First-principles data

Within DFT-LDA, orthorhombic MoWO₄ (space group Cmmm, No. 65) (remark: doubtful: it includes the strain energy of another functional's geometry) is found to have a ΔE_f of -2.33 eV/atom.
CdAs2 (space group Pna21) was studied in PET-OMat-S (machine-learned potential), where its V/N equals 28.7 Å³ per atom.
Within DFT-LDA, trigonal SnGe₅Si₂ (space group P3m1, No. 156) (ordered, space group P3m1, 10% unlike pairs) (remark: doubtful: it includes the strain energy of another functional's geometry) is found to have a relative energy vs. the P3m1 ordering with 20% heteroatomic pairs of 0.044 meV atom⁻¹.
Within MACE-MPA-0 (machine-learned potential), orthorhombic CuMg₂O₃ (space group Immm, No. 71) is found to have a lowest ω_opt(Γ) (< 0 if imaginary) of -188.1 cm^-1.
Within r²SCAN, ScAl2GaO6 (space group R3) (+2.25% shear strain between [1-100] and [0001]) (remark: doubtful) is found to have a harmonic mean of the directional hole effective masses of 4.017 m_e.
tetragonal Mo₂W₅ (space group I4/mmm, No. 139) (+1.2% (001) biaxial strain) was studied in EAM (force field), where its energy relative to the unstrained structure equals 7.663 meV atom⁻¹ and its average of the two in-plane principal stresses (tension taken as positive) equals 6.368 GPa.
Within PBE0, orthorhombic GaNaBr₄ (space group Cmcm, No. 63) is found to have a calculated electronic band gap of 5.21 eV.
tetragonal Al₂AgCo (space group P4/mmm, No. 123) was studied in DFT-LDA, where its total magnetic moment per atom equals 0.00 μ_B/atom.
rhombohedral InCuTe₂ (space group R3m, No. 160) was studied in revTPSS, where its DOS near E_F (about ±0.2 eV) equals 0.113 states/eV per atom.
Within GGA-PBEsol, orthorhombic Al₃YLa₂O₉ (space group Cmmm, No. 65) ((001) biaxial strain, ε_∥ = +2.4%, ε_⊥ = 0) is found to have an average distance from each atom to its closest neighbor of 2.048 Å, a shortest bond length from Al to its first coordination sphere of 1.870 Å and a maximum first-shell bond length around aluminum of 1.933 Å.
Within PET-MAD-S 1.6 (machine-learned potential), RbLiGe2 (space group Imm2) is found to have a ΔE_f of 0.10 eV/atom.
Within r²SCAN+rVV10, 1T-TiSe₂ (space group P3̄m1, No. 164) (remark: without LO-TO splitting) is found to have a highest Γ-point phonon frequency of 303 cm^-1.
tetragonal Sc₂AsPO₈ (space group I4̄m2, No. 119) (+3% [100] uniaxial strain) was studied in optB88-vdW, where its calculated minimum direct energy gap equals 3.783 eV.
Within PET-OMat-S (machine-learned potential), orthorhombic Fe₄Ba₂P₃Br₃ (space group Amm2, No. 38) is found to have a lowest ω_opt(Γ) (< 0 if imaginary) of 19.56 cm^-1.
WMoCo6 (space group P-6m2) (+1.6% biaxial strain in the (11-20) plane) was studied in GGA-PBE, where its DOS near E_F (about ±0.2 eV) equals 0.749 states/eV per atom, its spin polarization ratio near the Fermi energy equals -11.66 %, its maximum atom-resolved spin moment equals 0.418 Bohr magnetons, its energy relative to the unstrained structure equals 9.210 meV atom⁻¹ and its average of the two in-plane principal stresses (tension taken as positive) equals 8.005 GPa.
An ultrathin sheet of InSe (both in-plane lattice constants changed by +1.5%) was studied in TPSS, where its electron effective mass equals 0.18 m_e.
Within rev-vdW-DF2, SnGe4STe4 (space group R3m) (+1% uniaxial strain along [11-20]) (remark: doubtful) is found to have a harmonic mean of the directional hole effective masses of 0.192 m_e.
Within DFT-LDA, Pd4GeSn (space group P-6m2) (at 7.5 GPa) is found to have a DOS near E_F (about ±0.2 eV) of 0.461 states/eV per atom.
cubic Cd₂RuLi (space group Fm3̄m, No. 225) (using the LiRuIn₂ cell parameters) was studied in GGA-PBE, where its average distance from each atom to its closest neighbor equals 2.824 Å and its ⟨d_NN⟩ (Cd site, 8-fold coordination) equals 2.824 Å.
Within DFT-LDA, BiSbSTe2 (space group Cm) (-0.8% biaxial strain in the (100) plane) is found to have a calculated minimum direct energy gap of 0.283 eV.
tetragonal TaNbSi₂ (space group P4/mmm, No. 123) was studied in PET-MAD-S 1.6 (machine-learned potential) (remark: without LO-TO splitting), where its highest Γ-point phonon frequency equals 386 cm^-1.
Within RPBE, rock-salt TiN is found to have a C44 of 155.0 GPa, an isotropic Poisson ratio (VRH) of 0.230, a longitudinal wave velocity of the polycrystalline aggregate of 9.738 km s⁻¹, a polycrystalline transverse sound velocity of 5.768 km s⁻¹ and a θ_D^el of 888.9 K. As measured, it has a C44 of 163 GPa (cubic), a Poisson's ratio of 0.23 (298 K), a longitudinal speed of sound of 9.4 km/s (Brillouin scattering), a transverse speed of sound of 5.72 km/s (Brillouin scattering) and a Debye temperature of 636 K (B1, calorimetric, computed per mole of metal atoms, not per mole of all atoms, low-temperature specific heat).
hexagonal Al₅Ta (space group P6₃22, No. 182) was studied in GGA-PBE, where its V/N equals 16.3 Å³ per atom.
wurtzite CdSe (+1.6% (112̄0) biaxial strain) was studied in GGA-PBEsol, where its lowest ω_opt(Γ) (< 0 if imaginary) equals 33.10 cm^-1.